Calculated properties

HISS+SOC gives ZnGa₄As₄S in R3m a theoretical smallest direct gap of 1.626 eV and a hole mass (harmonic mean over directions) of 0.191 m_e.
PBEsol gives a (0 0 1)-oriented Fr₅HF₄ surface in I4/m (6.1 Å thick) an ionization energy of 3.27 eV.
MACE-MPA-0 (machine-learned potential) predicts that a (1 0 0)-oriented Sc₂MnRh₃ surface in Cmmm (8.7 Å thick) has a surface energy of 1.65 J/m².
PET-MAD-S 1.6 (machine-learned potential) gives V2Pd2C in R-3m a shear modulus (Hill average) of 73.00 GPa, a Young's modulus (Hill average) of 193.5 GPa, an elastic constant C11 of 282.0 GPa, an elastic constant C12 of 109.6 GPa, an elastic constant C13 of 137.9 GPa and an elastic constant C33 of 340.2 GPa.
PBEsol+DMFT gives Cr₄Cu₂CN in Pmm2 a largest lasting moment of a d shell in the paramagnet of 0.853 μB, a largest instantaneous moment of a d shell of 2.252 μB and a mass enhancement of the quasiparticles of 1.594.
optB88-vdW gives a (1 0 1)-oriented Ti₄WGe₃ surface in I4/mcm (6.8 Å thick) (remark: doubtful: it includes the strain energy of another functional's geometry) a surface energy of 1.97 J/m².
mBEEF predicts that BaIrSO in P2₁/m (remark: doubtful: it includes the strain energy of another functional's geometry) has a formation energy of -1.37 eV per atom.
HSE06 predicts that a (1 1 0)-oriented ordered Zr₀.₈Ti₀.₂N surface in I4/m (5.0 Å thick) has a density of states within about 0.2 eV of the Fermi level of 0.366 states/eV per atom.
r2SCAN+SOC gives Hg substituting for Al (next to 6 Al, 2 Cu, 2 Ti and 2 W) in Ti2WCuAl8 in Amm2 (1 in 24) a density of states within about 0.4 eV of the Fermi level of 0.387 states/eV per atom.
HSE06 predicts that a neutral C interstitial defect in Y₄GeBiSe₂ in P2/m (32-atom simulation cell, with respect to the elemental phases) (remark: doubtful: it includes the strain energy of another functional's geometry) has a formation energy of 2.40 eV.
r2SCAN predicts that a neutral C vacancy in Hf₂Nb₂CN₃ in P4/mmm (32-atom host supercell) has a density of states within about 0.4 eV of the Fermi level of 0.381 states/eV per atom.
PET-OMAD-S (machine-learned potential) predicts that HfPdAgIn in F-43m has a volume of 17.8 Å³ per atom.
PBEsol predicts that a neutral Mg self-interstitial in Mg₃Y₃PdCuAl in P3 (27-atom simulation cell, with respect to the elemental phases) has a formation energy of 1.46 eV.
HSE06 predicts that the (100) surface of BaCaZnBi2 in Cmc21 (7.1 Å film) has a mean distance to the nearest neighbour of 2.978 Å, a distance between the film's outermost nuclei of 5.290 Å and a shortest distance between two atoms of 2.712 Å.
MS1 gives Au8Ga3Sn2 in C2/m a density of states within about 0.4 eV of the Fermi level of 0.302 states/eV per atom.
PBEsol predicts that Ni₅Ga₂Si in I4/mmm has a lowest optical phonon at the zone centre (negative if imaginary) of 136.3 cm⁻¹.